Computed values

Formula; System; Method; Remark; Hydrogen binding energy with respect to interstitial H 4.7 Å into amorphous InGaZnO4 (positive = bound), Fermi level at the conduction-band minimum of amorphous InGaZnO4 [eV]
N on O's site with added H near the interface of amorphous Al2O3 on amorphous InGaZnO4; 2.7 Å into the amorphous InGaZnO4 from interface 2; r2SCAN; "one site in one model; includes a wider rearrangement of the stack; not checked against measurements"; 0.12